Simulation summary

BeGa2Te3Se in P1
functional: PBEsol
m_e*: 0.47 m_0

Li2MgBr2Cl2 in Cmmm
functional: PBEsol
m_e*: 0.33 m_0

RbTlIn2Cl4 in P2/m
functional: LDA
remark: doubtful
m_e*: 0.40 m_0

BaCaAsBr in R-3m
functional: LDA
m_e*: 0.65 m_0

lead zinc telluride PbZn3Te4 in R3m
functional: LDA
m_e*: 0.43 m_0

CaAgSCl in R3m
functional: r2SCAN+rVV10
m_e*: 0.36 m_0

potassium rubidium sulfide KRbS in P42/mmc
functional: r2SCAN
m_e*: 0.37 m_0

KInS3 in Cmc21
functional: BEEF-vdW
m_e*: 0.40 m_0

RbSrH2F in P4/mmm
functional: PBEsol
m_e*: 0.47 m_0

In4GaAsP4 in Imm2
functional: r2SCAN+D3(BJ)
m_e*: 0.07 m_0

CaMgTl2Cl6 in R-3
functional: r2SCAN
m_e*: 0.60 m_0

Ba2TlIO6 in R-3
functional: PBEsol
m_e*: 0.60 m_0

Cs3BrCl2 in Cmcm
functional: r2SCAN
m_e*: 0.42 m_0

Ca4PSbO in I4mm
functional: PBEsol
m_e*: 0.24 m_0

H4MgCdO4 in P1
functional: r2SCAN+D3(BJ)-ATM
m_e*: 0.38 m_0

ordered K2Te0.5Se0.5 in P4/mmm
functional: PBEsol
m_e*: 0.31 m_0